| crystal | space group | case | theory | result |
|---|---|---|---|---|
| Zr2N2S | No. 164 | at 600 K | r2SCAN | v_median of heat carriers along the axis of smallest κ 2.4 km/s; median τ of heat-carrying phonons along the direction of lowest κ 5.4 ps |
| Sr2Pt3O9 | No. 197 | - | r2SCAN | vibrational free energy at 50 K 66 meV per atom; vibrational free energy at 100 K 64 meV per atom; vibrational free energy at 200 K 54 meV per atom; vibrational free energy at 298 K 37 meV per atom; vibrational free energy at 600 K -52 meV per atom; vibrational free energy at 1000 K -225 meV per atom |
| barium trifluoromethanesulfonate | No. 15 | - | r2SCAN and r2SCAN+rVV10 | low-frequency dielectric constant 4.3 |
| SmVO4 | I41/amd | electrons | r2SCAN + SOC | thermopower S with 1e+18 carriers/cm³ at 600 K -602 uV/K; thermopower S with 1e+19 carriers/cm³ at 600 K -404 uV/K; thermopower S with 1e+20 carriers/cm³ at 600 K -214 uV/K; thermopower S with 1e+21 carriers/cm³ at 600 K -70 uV/K |